DFT results

ordered Mg0.25Zn0.75Se0.75Te0.25 (R3m), (11-20) surface, 6.2 Å thick film by PET-MAD-S 1.6 (machine-learned potential) -> surface energy 0.44 J/m2